AgBF$_{4}$ (Cmcm, No. 63) by PBE (remark: doubtful) => hole effective mass (harmonic mean over directions) 4.825 m_e
ZrGeSi$_{2}$O$_{8}$ (P3, No. 143) by r²SCAN (remark: doubtful) => hole effective mass (harmonic mean over directions) 2.575 m_e
Mg$_{2}$SnSiN$_{4}$ (C2, No. 5), (001)-plane biaxial strain: +2.4% by r²SCAN => hole effective mass (harmonic mean over directions) 4.314 m_e, E(ε) − E(0) 12.01 meV per atom, mean in-plane stress σ$_{∥}$ (positive = tensile) 6.613 GPa
BaSrZr$_{2}$O$_{6}$ (Fm$\bar{3}$m, No. 225) by TPSS (remark: doubtful) => hole effective mass (harmonic mean over directions) 1.181 m_e
CLYC (Cs$_{2}$LiYCl$_{6}$) by PBEsol (remark: doubtful) => hole effective mass (harmonic mean over directions) 1.471 m_e
GeSb$_{2}$Se$_{2}$Te$_{2}$, nanosheet, biaxially strained in plane by -0.75% by TPSS => hole effective mass (harmonic mean over directions) 0.368 m_e
GeSe$_{2}$ (Fdd2, No. 43), (001)-plane biaxial strain: +0.75% by r²SCAN (remark: doubtful) => hole effective mass (harmonic mean over directions) 2.970 m_e
InAl$_{3}$O$_{6}$ (R3, No. 146) by optB88-vdW => hole effective mass (harmonic mean over directions) 2.362 m_e
cubic CsO$_{4}$Cl, uniaxial [110] strain of +1% by PBE (remark: doubtful) => hole effective mass (harmonic mean over directions) 4.280 m_e
LiSbS$_{2}$ (P$\bar{3}$m1, No. 164) by PBE => hole effective mass (harmonic mean over directions) 0.680 m_e, polycrystalline shear modulus in the Voigt-Reuss-Hill approximation 21.94 GPa, VRH-averaged elastic modulus E 56.04 GPa, elastic modulus C$_{11}$ 93.21 GPa, elastic modulus C$_{12}$ 29.66 GPa
W$_{2}$Se$_{3}$Te (P3m1, No. 156) by optB88-vdW => hole effective mass (harmonic mean over directions) 0.916 m_e
In$_{2}$SeS, nanosheet, uniaxial strain of +4% in the sheet plane, transverse to the shortest primitive vector by r²SCAN (remark: doubtful) => hole effective mass (harmonic mean over directions) 2.230 m_e
HfGeO$_{4}$ (Cmmm, No. 65) by PBE => hole effective mass (harmonic mean over directions) 1.758 m_e, polycrystalline shear modulus in the Voigt-Reuss-Hill approximation 110.2 GPa, VRH-averaged elastic modulus E 280.6 GPa, ν$_{VRH}$ 0.273, longitudinal sound velocity v$_{l}$ (polycrystalline) 6.735 km/s
Y2ScInN4 (P4mm) by LDA (remark: doubtful: the gap is so narrow that the bands may be inverted) => hole effective mass (harmonic mean over directions) 0.355 m_e
LiZnPSe$_{4}$ (I$\bar{4}$, No. 82) by mBJ => hole effective mass (harmonic mean over directions) 0.892 m_e
CdZn$_{2}$SeTe$_{2}$ (Cm, No. 8), (010)-plane biaxial strain: -2.4% by r²SCAN => hole effective mass (harmonic mean over directions) 0.248 m_e, E(ε) − E(0) 9.696 meV per atom, mean in-plane stress σ$_{∥}$ (positive = tensile) -2.284 GPa
Ba2S3 (I41md), +3% uniaxial strain along [001] by PBEsol => hole effective mass (harmonic mean over directions) 1.269 m_e, E(ε) − E(0) 4.103 meV per atom, σ (uniaxial, tension positive) 1.571 GPa
InAlSeTe (P3m1, No. 156), (0001)-plane biaxial strain: +0.8% by GLLB-SC => hole effective mass (harmonic mean over directions) 0.419 m_e
Pb4Zr2Sb2O13 (Imm2), -3.6% uniaxial strain along [100], other dimensions held by PBEsol (remark: doubtful) => hole effective mass (harmonic mean over directions) 0.869 m_e
gallium indium aluminum nitride (GaInAl2N4) (P4/mmm) by PBEsol (remark: doubtful) => hole effective mass (harmonic mean over directions) 0.485 m_e
ZnInAlO$_{4}$ (Imma, No. 74) by PBEsol (remark: doubtful) => hole effective mass (harmonic mean over directions) 1.380 m_e
InS, nanosheet, uniaxial strain of +0.8% in the sheet plane, transverse to the shortest primitive vector by PBEsol+D3(BJ) (remark: doubtful) => hole effective mass (harmonic mean over directions) 3.344 m_e
Sn$_{2}$Si$_{3}$Ge$_{5}$ (C2, No. 5) by PW91+SOC => hole effective mass (harmonic mean over directions) 0.080 m_e
AcBr3 (P63/m) by PBEsol (remark: doubtful) => hole effective mass (harmonic mean over directions) 0.743 m_e